When Mo$_{4}$Rh$_{2}$AlNi (P4/mmm) is calculated with HSE (remark: doubtful: it includes the strain energy of another functional's geometry), the alloy formation enthalpy from the P4/mmm parent compounds Mo$_{2}$RhAl and Mo$_{2}$RhNi is -23.87 meV/atom.